compound; symmetry; functional; remark; net magnetic moment μ [μB per atom]
calcite-type ferrous carbonate; -; PBE+U; not the ground state; 0.0
W3VSSe7; P3m1; PBE+D3(BJ); -; 0.1